First-principles data

crystal, system, theory, remark, reactant-state energy measured from the neutral passivated site and a gas-phase H2 molecule at infinite separation [eV], transition-state energy ETS referenced to the isolated neutral passivated dangling bond and H2(g) [eV], "E_final − [E(isolated neutral passivated site) + E(H2, gas)] [eV]"
Ga3≡N• dangling bond near the SiO2/polar Al0.25Ga0.75N interfaces, "0.9 Å into the Al0.25Ga0.75N from interface 2, the N face, (000-1), of Al0.25Ga0.75N against SiO2, total charge 0, reaction: N-H + H′2 → N-H′ + HH′", HISS, one path at one site in one model; not checked against measurements, -0.01, 2.63, -0.01